Simulation summary

crystal, space group, system, functional, density of states within about 0.2 eV of the Fermi energy [states/eV per atom]
Te3Zr, P2_1/m, "sheet, 1 layer", r2SCAN+D3(BJ), 0.265
TaNbMo2, P4/mmm, "(110) surface, 6.8 Å film", HSEsol+SOC, 0.819